r2SCAN gives YCoNiB₂ [I-4m2, #119] a magnitude of C_Q(B) of 0.785 MHz and a maximum boron nuclear quadrupole resonance (NQR) frequency of 0.404 MHz.
r2SCAN+rVV10 gives Ag2(SH)Cl [P4mm] a magnitude of C_Q(Cl) of 7.25 MHz and a maximum chlorine nuclear quadrupole resonance (NQR) frequency of 3.62 MHz.
r2SCAN gives CoGeS [P2₁/c, #14] a magnitude of C_Q(Ge) of 59.3 MHz, a maximum germanium nuclear quadrupole resonance (NQR) frequency of 9.52 MHz, an electric field gradient V_zz at S of 4.83 ×10²¹ V/m², a η_Q(S) of 0.47, a magnitude of C_Q(S) of 8.11 MHz and a maximum sulfur nuclear quadrupole resonance (NQR) frequency of 4.20 MHz.
r2SCAN predicts that MgZrPt4Zn2 [P4/mmm] has a magnitude of C_Q(Zr) of 7.74 MHz and a maximum zirconium nuclear quadrupole resonance (NQR) frequency of 2.32 MHz.
r2SCAN+rVV10 predicts that Y₈Sb₃AsTe₄ [R-3m, #166] has a magnitude of C_Q(As) of 8.92 MHz and a maximum arsenic nuclear quadrupole resonance (NQR) frequency of 4.46 MHz.
r2SCAN gives Ta₃CoGa₂C [Fd-3m, #227] a magnitude of C_Q(Co) of 49.6 MHz, a maximum cobalt nuclear quadrupole resonance (NQR) frequency of 10.6 MHz, an electric field gradient V_zz at Ga of 3.03 ×10²¹ V/m², a η_Q(Ga) of 0.00, a magnitude of C_Q(Ga) of 12.5 MHz and a maximum gallium nuclear quadrupole resonance (NQR) frequency of 6.26 MHz.
r2SCAN+rVV10 predicts that GdBrF₂ [R-3m, #166] has a magnitude of C_Q(Br) of 12.7 MHz and a maximum bromine nuclear quadrupole resonance (NQR) frequency of 6.35 MHz.
r2SCAN predicts that CoNiZn₂ [P4/mmm, #123] has a magnitude of C_Q(Ni) of 8.05 MHz, a maximum nickel nuclear quadrupole resonance (NQR) frequency of 4.03 MHz, an electric field gradient V_zz at Zn of -1.62 ×10²¹ V/m², a η_Q(Zn) of 0.00, a magnitude of C_Q(Zn) of 4.78 MHz and a maximum zinc nuclear quadrupole resonance (NQR) frequency of 1.43 MHz.
r2SCAN predicts that SrNi₂Pt₃ [P6/mmm, #191] has a magnitude of C_Q(Ni) of 11.9 MHz and a maximum nickel nuclear quadrupole resonance (NQR) frequency of 5.95 MHz.
r2SCAN gives TiTaNi14 [P4/mmm] a magnitude of C_Q(Ta) of 92.8 MHz and a maximum tantalum nuclear quadrupole resonance (NQR) frequency of 19.6 MHz.
r2SCAN+U predicts that NiTiWO₆ [P-31c, #163] has a magnitude of C_Q(O) of 2.12 MHz and a maximum oxygen nuclear quadrupole resonance (NQR) frequency of 0.592 MHz.
r2SCAN predicts that LuCo₂Ge₂ [I4/mmm, #139] has a magnitude of C_Q(Co) of 29.4 MHz, a maximum cobalt nuclear quadrupole resonance (NQR) frequency of 6.30 MHz, an electric field gradient V_zz at Ge of 5.91 ×10²¹ V/m², a η_Q(Ge) of 0.00, a magnitude of C_Q(Ge) of 28.0 MHz and a maximum germanium nuclear quadrupole resonance (NQR) frequency of 4.67 MHz.
r2SCAN predicts that LiLa₂OsO₆ [P2₁/c, #14] has a magnitude of C_Q(La) of 51.5 MHz and a maximum lanthanum nuclear quadrupole resonance (NQR) frequency of 10.8 MHz.
r2SCAN predicts that Cu3AsO4 [I-42m] has a magnitude of C_Q(O) of 7.30 MHz and a maximum oxygen nuclear quadrupole resonance (NQR) frequency of 2.19 MHz.
r2SCAN predicts that CuIn₄ [P4/mmm, #123] has a magnitude of C_Q(In) of 152 MHz and a maximum indium nuclear quadrupole resonance (NQR) frequency of 25.0 MHz.
r2SCAN predicts that Ca₂Pt₃AlSi₄ [P-4m2, #115] has a magnitude of C_Q(Al) of 6.04 MHz and a maximum aluminum nuclear quadrupole resonance (NQR) frequency of 1.81 MHz.